[r2SCAN+rVV10] OH-terminated amorphous Al₂O₃ (7.2 OH nm⁻²), reaction Mo(MeCp)(CO)2(NO) → Mo(MeCp)(CO)(NO)* + CO (Mo(MeCp)(CO)2(NO) = dicarbonyl(methylcyclopentadienyl)(nitrosyl)molybdenum) at a full inhibitor layer of acetic acid (bound by AcOH + OH* → C2H3O2* + H2O; 5.4 per nm²), less one molecule per cell,, in-plane cell area 1.11 nm² (remark: not checked against measurements; one patch of a glass that a learned potential made; the reference layer relaxed to a lower form; the slab has a lower form): E_TS relative to the separated reactants = 2.06 eV, activation barrier from the adsorbed state = 2.96 eV, TS energy on the inhibited surface relative to that on the uninhibited surface, each at its best site = 1.96 eV, adsorbed-product state energy with respect to the isolated reactants = 1.15 eV, overall reaction energy, separated reactants to separated products = 1.33 eV
[optB88-vdW//r2SCAN+rVV10] W (110), bare, reaction Mo(PhEt)2 → C16H19Mo* + H* (by C-H scission; Mo(PhEt)2 = bis(ethylbenzene)molybdenum) at a full inhibitor layer of butylphosphonic acid (bound by BuPO3H2 → PC4H10O3* + ½ H2; 5.4 per nm²), less one molecule per cell,, in-plane cell area 1.48 nm² (remark: not checked against measurements; an unconfirmed saddle; the reference layer relaxed to a lower form): E_TS relative to the separated reactants = 1.66 eV, activation barrier from the adsorbed state = 2.50 eV, TS energy on the inhibited surface relative to that on the uninhibited surface, each at its best site = 4.55 eV